Computed values

rVV10 run on ordered Ga0.5Al0.5Cl2 in P21/c, O dopant on a Cl site (site 2 of 4), substituted fraction x = 1/16 finished: substitutional energy = 0.22 eV
r²SCAN run on titanium disilicide (TiSi2) in P3212, Li dopant on a Si site, substituted fraction x = 1/18 finished: substitutional energy = 1.66 eV
mBEEF run on Mg3HfAu4 in P4/mmm, Ag dopant on a Mg site (site 1 of 2), substituted fraction x = 1/12 (remark: doubtful: it includes the strain energy of another functional's geometry) finished: substitutional energy = 1.33 eV
GGA-PBEsol run on Ti3Cu4 in I4/mmm, Bi dopant on a Ti site (10-fold site), substituted fraction x = 1/15 finished: substitutional energy = 1.48 eV
r²SCAN run on YSc2CBi in P2/m, Sb dopant on a Bi site, substituted fraction x = 1/6 finished: substitutional energy = -0.58 eV
MACE-MPA-0 (machine-learned potential) run on Mg2ZnSn5O8 in Pmm2, Sb dopant on a Mg site (site 2 of 2), substituted fraction x = 1/4 (remark: doubtful: it includes the strain energy of another functional's geometry) finished: substitutional energy = 2.79 eV
r²SCAN run on SnPt3Se8 in P-3m1, In dopant on a Pt site (site 1 of 2), substituted fraction x = 1/9 (remark: doubtful: it includes the strain energy of another functional's geometry) finished: substitutional energy = -0.08 eV
PET-OMat-S+D3(BJ) (machine-learned potential) run on RuAl2 in Fddd, Br substituting for Ru, 1 in 8 finished: substitutional energy = 5.23 eV